{"formula": "CHCHNH(ads) → CHCHN(ads) + H(ads) on Al-terminated NiAl(100)", "xc": "harmonic transition-state theory on optB88-vdW//rev-vdW-DF2", "remark": "the same calculation in rev-vdW-DF2 missed its lab check on barriers", "log10 of the forward rate constant in s⁻¹ (200 °C)": 0.8, "log10 of the forward rate constant in s⁻¹ (300 °C)": 3.0, "log10 of the forward rate constant in s⁻¹ (400 °C)": 4.5, "log10 of the backward rate constant in s⁻¹ (300 °C, per site at unit coverages)": -0.8}
{"formula": "elementary step HCOOH* → COOH* + H* on the Ru(0001) surface precovered by 3.1 Me-amd nm⁻²", "case": "1.59 nm² cell, Me-amd: N,N'-dimethylacetamidinate", "xc": "harmonic transition-state theory on RPBE//rev-vdW-DF2", "remark": "the reactant is unbound in this method, so this means little", "log10 of the forward rate constant in s⁻¹ (200 °C)": 3.6, "log10 of the forward rate constant in s⁻¹ (300 °C)": 5.0, "log10 of the forward rate constant in s⁻¹ (400 °C)": 6.0}
{"formula": "the reaction Mo((CH3)3CN)2(N(CH3)2)2* → Mo(CH3C(CH2)(CH3)N)((CH3)3CN)(N(CH3)2)2* + H* on Mo(110) precovered with 2.3 (CH3)3CN per nm²", "case": "1.75 nm² cell", "xc": "harmonic transition-state theory on r2SCAN+rVV10//rev-vdW-DF2", "remark": "the same calculation in rev-vdW-DF2 missed its lab check on clean surfaces' barriers; may be too fast, as any rise to the separated fragments isn't counted", "log10 of the forward rate constant in s⁻¹ (200 °C)": 7.1, "log10 of the forward rate constant in s⁻¹ (300 °C)": 8.2, "log10 of the forward rate constant in s⁻¹ (400 °C)": 9.0}
{"formula": "the reaction HfNF2* + H* → HfNF* + HF* on Hf/N-terminated HfN(100)", "xc": "harmonic transition-state theory on r2SCAN+rVV10//rev-vdW-DF2", "remark": "the same calculation in rev-vdW-DF2 missed its lab check on barriers; freeing the products takes more than this barrier; the path's real top is probably higher; a lower minimum lies just before the saddle; only an estimate, as no saddle converged; a reactant or product has no intact minimum", "log10 of the forward rate constant in s⁻¹ (200 °C, per site at unit coverages)": -17.3, "log10 of the forward rate constant in s⁻¹ (300 °C, per site at unit coverages)": -11.9, "log10 of the forward rate constant in s⁻¹ (400 °C, per site at unit coverages)": -8.1}
{"formula": "the reaction Al(dmap)I* → Al(dmap)* + I* on Al/Cu-terminated θ-CuAl2(101)", "case": "dmap: 1-dimethylamino-2-propoxide", "xc": "harmonic transition-state theory on RPBE//rev-vdW-DF2", "log10 of the forward rate constant in s⁻¹ (200 °C)": 9.1, "log10 of the forward rate constant in s⁻¹ (300 °C)": 9.8, "log10 of the forward rate constant in s⁻¹ (400 °C)": 10.2, "log10 of the backward rate constant in s⁻¹ (300 °C, per site at unit coverages)": 9.1}
{"formula": "MoF6* + Si* → MoF5* + SiF* at the Si-terminated (110) facet of Mo3Si with 8.9 Si per nm² already preadsorbed", "case": "1.35 nm² of surface per periodic cell", "xc": "harmonic transition-state theory on optB88-vdW//rev-vdW-DF2", "remark": "the same calculation in rev-vdW-DF2 missed its lab check on clean surfaces' barriers; the barrier may be far too high, as the path may not begin at the reactant's lowest pose; the barrier may be too low, as DFT didn't follow the whole path; DFT didn't follow the whole path; may be too fast, as any rise to the separated fragments isn't counted", "log10 of the forward rate constant in s⁻¹ (200 °C, per site at unit coverages)": -0.1, "log10 of the forward rate constant in s⁻¹ (300 °C, per site at unit coverages)": 2.2, "log10 of the forward rate constant in s⁻¹ (400 °C, per site at unit coverages)": 3.8}
{"formula": "reaction Al(EtCp)(CH3)* → Al(CH3)* + (EtCp)* on Al/Ru-terminated RuAl(110)", "xc": "harmonic transition-state theory on rev-vdW-DF2", "remark": "this method missed its lab check on barriers; an adsorbate's ring lies on the surface, and has nearly left its metal", "log10 of the forward rate constant in s⁻¹ (200 °C)": 12.0, "log10 of the forward rate constant in s⁻¹ (300 °C)": 12.2, "log10 of the forward rate constant in s⁻¹ (400 °C)": 12.3}
{"formula": "splitting of CC(O)CO* into co-products CCO* and CO* on the (100) face of iridium", "xc": "harmonic transition-state theory on r2SCAN+rVV10//rev-vdW-DF2", "remark": "the same calculation in rev-vdW-DF2 missed its lab check on barriers", "log10 of the forward rate constant in s⁻¹ (200 °C)": 11.9, "log10 of the forward rate constant in s⁻¹ (300 °C)": 12.2, "log10 of the forward rate constant in s⁻¹ (400 °C)": 12.4, "log10 of the backward rate constant in s⁻¹ (300 °C, per site at unit coverages)": -4.2}
{"formula": "reaction CpH* → (Cp)* + H* on Al/Cu-terminated η2-CuAl(001) (axes b < c < a)", "xc": "harmonic transition-state theory on r2SCAN+rVV10//rev-vdW-DF2", "remark": "the same calculation in rev-vdW-DF2 missed its lab check on barriers", "log10 of the forward rate constant in s⁻¹ (200 °C)": 4.6, "log10 of the forward rate constant in s⁻¹ (300 °C)": 6.2, "log10 of the forward rate constant in s⁻¹ (400 °C)": 7.3, "log10 of the backward rate constant in s⁻¹ (300 °C, per site at unit coverages)": 6.2, "log10 of the reaction probability per collision from the gas (300 °C)": 0.0}
{"formula": "*CHC(O)O + *O → *CC(O)O + *OH on Rh(100)", "xc": "harmonic transition-state theory on RPBE//rev-vdW-DF2", "log10 of the forward rate constant in s⁻¹ (200 °C, per site at unit coverages)": 4.7, "log10 of the forward rate constant in s⁻¹ (300 °C, per site at unit coverages)": 6.1, "log10 of the forward rate constant in s⁻¹ (400 °C, per site at unit coverages)": 7.1, "log10 of the backward rate constant in s⁻¹ (300 °C, per site at unit coverages)": 4.1}
{"formula": "formation of ScI2* and I* from ScI3* on the Al/Sc-terminated Al3Sc(111) slab with CH3 preadsorbed at a surface density of 8.6 nm⁻²", "case": "1.16 nm² of surface per periodic cell", "xc": "harmonic transition-state theory on optB88-vdW//rev-vdW-DF2", "remark": "the same calculation in rev-vdW-DF2 missed its lab check on clean surfaces' barriers; may be too fast, as any rise to the separated fragments isn't counted", "log10 of the forward rate constant in s⁻¹ (200 °C)": -6.6, "log10 of the forward rate constant in s⁻¹ (300 °C)": -3.3, "log10 of the forward rate constant in s⁻¹ (400 °C)": -1.0, "log10 of the reaction probability per collision from the gas (300 °C, if the layer doesn't block it)": -6.5}
{"formula": "the reaction Zr(CH3C(CH2)CH3)I3* → ZrI3* + CH3C(CH2)CH3* on Al-terminated D023-ZrAl3(110)", "xc": "harmonic transition-state theory on r2SCAN+rVV10//rev-vdW-DF2", "remark": "the same calculation in rev-vdW-DF2 missed its lab check on barriers; only an estimate, as no saddle converged", "log10 of the forward rate constant in s⁻¹ (200 °C)": 2.8, "log10 of the forward rate constant in s⁻¹ (300 °C)": 5.0, "log10 of the forward rate constant in s⁻¹ (400 °C)": 6.4, "log10 of the backward rate constant in s⁻¹ (300 °C, per site at unit coverages)": 7.4}
{"formula": "SiH3CH3(ads) → SiH2CH3(ads) + H(ads) over Cp-precovered (1.9 per nm²) Ni/Si-terminated NiSi(111)", "case": "1.54 nm² of surface per periodic cell", "xc": "harmonic transition-state theory on optB88-vdW//rev-vdW-DF2", "remark": "the same calculation in rev-vdW-DF2 missed its lab check on clean surfaces' barriers; an adsorbed state may be short-lived", "log10 of the forward rate constant in s⁻¹ (200 °C)": 7.7, "log10 of the forward rate constant in s⁻¹ (300 °C)": 8.2, "log10 of the forward rate constant in s⁻¹ (400 °C)": 8.6}
{"formula": "SiH3Cl* → SiH2Cl* + H* on Si-terminated RhSi(011) (MnP type, b < a < c) with 10.1 F nm⁻² preadsorbed", "case": "1.58 nm² of surface per periodic cell", "xc": "harmonic transition-state theory on RPBE//rev-vdW-DF2", "remark": "the surface itself rearranges; the layer rearranges into a lower form than its reference; an adsorbed state may be short-lived; the layer has a lower arrangement that the search missed; the saddle has no imaginary mode on a rigid slab; counts from the reactant's rearranged layer; may include a further rebuilding of the surface; the saddle is mainly another motion than the bond's breaking; the reactant is unbound in this method, so this means little", "log10 of the forward rate constant in s⁻¹ (200 °C)": 8.7, "log10 of the forward rate constant in s⁻¹ (300 °C)": 9.2, "log10 of the forward rate constant in s⁻¹ (400 °C)": 9.5}
{"formula": "MoO2Br2(a) + Si(a) → MoO2Br(a) + SiBr(a) on Mo5Si3(110) (Si-terminated)", "xc": "harmonic transition-state theory on r2SCAN+rVV10//rev-vdW-DF2", "remark": "the same calculation in rev-vdW-DF2 missed its lab check on barriers", "log10 of the forward rate constant in s⁻¹ (200 °C, per site at unit coverages)": 0.5, "log10 of the forward rate constant in s⁻¹ (300 °C, per site at unit coverages)": 2.7, "log10 of the forward rate constant in s⁻¹ (400 °C, per site at unit coverages)": 4.3, "log10 of the backward rate constant in s⁻¹ (300 °C, per site at unit coverages)": -2.1}
{"formula": "Mo(NH3)Br(ad) → Mo(HBr)(NH2)(ad) step on the Mo/N termination of β-Mo2N(001)", "xc": "harmonic transition-state theory on optB88-vdW//rev-vdW-DF2", "remark": "the same calculation in rev-vdW-DF2 missed its lab check on barriers; the path's real top is probably higher; only an estimate, as no saddle converged", "log10 of the forward rate constant in s⁻¹ (200 °C)": -12.2, "log10 of the forward rate constant in s⁻¹ (300 °C)": -7.7, "log10 of the forward rate constant in s⁻¹ (400 °C)": -4.5, "log10 of the backward rate constant in s⁻¹ (300 °C)": 5.0}
{"formula": "dissociation of adsorbed Si3H8 into adsorbed SiH3SiH2 and SiH3 on the Si-terminated (111) surface of C54 TiSi2 carrying 5.9 I atoms per nm²", "case": "1.36 nm² of surface per periodic cell", "xc": "harmonic transition-state theory on RPBE//rev-vdW-DF2", "remark": "it may split as it lands; the layer has a lower arrangement that the search missed; the layer rearranges into a higher form than its reference, and a lower one may exist; the reactant is unbound in this method, so this means little", "log10 of the forward rate constant in s⁻¹ (200 °C)": -10.1, "log10 of the forward rate constant in s⁻¹ (300 °C)": -6.6, "log10 of the forward rate constant in s⁻¹ (400 °C)": -4.1}
{"formula": "reaction SiH2Cl2* → SiH2Cl* + Cl* on Si-terminated NiSi2(111) precovered with 1.7 PF3 per nm²", "case": "1.15 nm² of surface per periodic cell", "xc": "harmonic transition-state theory on optB88-vdW//rev-vdW-DF2", "remark": "the same calculation in rev-vdW-DF2 missed its lab check on clean surfaces' barriers; an adsorbed state may be short-lived; only an estimate, as no saddle converged", "log10 of the forward rate constant in s⁻¹ (200 °C)": 7.0, "log10 of the forward rate constant in s⁻¹ (300 °C)": 7.9, "log10 of the forward rate constant in s⁻¹ (400 °C)": 8.5, "log10 of the backward rate constant in s⁻¹ (300 °C, per site at unit coverages)": -0.9}
{"formula": "Al(C2H5)3* → Al(C2H5)2* + C2H5* step on Al-terminated Al3Ti(110) already holding 2.9 N(CH3)2* per nm²", "case": "1.4 nm² of surface per periodic cell", "xc": "harmonic transition-state theory on RPBE//rev-vdW-DF2", "remark": "it may split as it lands; may be too fast, as any rise to the separated fragments isn't counted; the reactant is unbound in this method, so this means little", "log10 of the forward rate constant in s⁻¹ (200 °C)": 3.2, "log10 of the forward rate constant in s⁻¹ (300 °C)": 4.6, "log10 of the forward rate constant in s⁻¹ (400 °C)": 5.5}
{"formula": "Al(iPr-amd)(CH3)* -> Al(CH3)* + iPr-amd* on the Al-terminated (10-11) surface of Ni2Al3", "case": "iPr-amd: N,N'-diisopropylacetamidinate", "xc": "harmonic transition-state theory on optB88-vdW//rev-vdW-DF2", "remark": "the same calculation in rev-vdW-DF2 missed its lab check on barriers; DFT didn't follow the whole path", "log10 of the forward rate constant in s⁻¹ (200 °C)": -1.2, "log10 of the forward rate constant in s⁻¹ (300 °C)": 1.3, "log10 of the forward rate constant in s⁻¹ (400 °C)": 3.0, "log10 of the backward rate constant in s⁻¹ (300 °C, per site at unit coverages)": -0.9}
{"formula": "the reaction Co(acac)* → Co* + acac* on Co/Si-terminated CoSi2(110)", "case": "acac: acetylacetonate", "xc": "harmonic transition-state theory on r2SCAN+rVV10//rev-vdW-DF2", "remark": "the same calculation in rev-vdW-DF2 missed its lab check on barriers; the barrier may be too low, as DFT didn't follow the whole path", "log10 of the forward rate constant in s⁻¹ (200 °C)": 4.6, "log10 of the forward rate constant in s⁻¹ (300 °C)": 6.0, "log10 of the forward rate constant in s⁻¹ (400 °C)": 6.9, "log10 of the backward rate constant in s⁻¹ (300 °C, per site at unit coverages)": -0.3}
{"formula": "decomposition of SiH2I2* to SiH2I* + I* over silicon-terminated tetragonal MoSi2(112) with preadsorbed bromine (6.5 atoms/nm²)", "case": "1.24 nm² of surface per periodic cell", "xc": "harmonic transition-state theory on RPBE//rev-vdW-DF2", "remark": "the surface itself rearranges; the layer has a lower arrangement that the search missed; the barrier may be too high, as the path starts above the reactants' lowest state; the layer rearranges into a higher form than its reference, and a lower one may exist; the reactant is unbound in this method, so this means little", "log10 of the forward rate constant in s⁻¹ (200 °C)": -22.2, "log10 of the forward rate constant in s⁻¹ (300 °C)": -16.2, "log10 of the forward rate constant in s⁻¹ (400 °C)": -12.0}
{"formula": "the reaction SiI3OCH3* → CH3O* + SiI3* on Si-terminated HfSi(210) (axes b < c < a)", "xc": "harmonic transition-state theory on RPBE//rev-vdW-DF2", "remark": "an adsorbate has partly split; the path may rise further; it probably has a faster way to split; only an estimate, as no saddle converged", "log10 of the forward rate constant in s⁻¹ (200 °C)": 7.9, "log10 of the forward rate constant in s⁻¹ (300 °C)": 8.6, "log10 of the forward rate constant in s⁻¹ (400 °C)": 9.1, "log10 of the backward rate constant in s⁻¹ (300 °C, per site at unit coverages)": 3.2}
{"formula": "SiH2Cl2* dissociating to SiH2Cl* + Cl* on Co/Si-terminated CoSi(100) at 3.2 Me-amd/nm²", "case": "1.56 nm² cell, Me-amd: N,N'-dimethylacetamidinate", "xc": "harmonic transition-state theory on RPBE//rev-vdW-DF2", "remark": "it may split as it lands; the layer has a lower arrangement that the search missed; the reactant is unbound in this method, so this means little", "log10 of the forward rate constant in s⁻¹ (200 °C)": -9.7, "log10 of the forward rate constant in s⁻¹ (300 °C)": -6.2, "log10 of the forward rate constant in s⁻¹ (400 °C)": -3.7}